DFT results

hybrid DFT (HSE06) gives the (11-20) surface of La2CoSi (R3m) (8.1 Å film) an ionisation energy of 2.90 eV.
PET-OMat-S (machine-learned potential) predicts that Ge incorporated on the As sublattice (site 1 of 2) in orthorhombic In4NAs3 (Amm2) (1 in 12) has a substitution energy E_sub of 1.09 eV.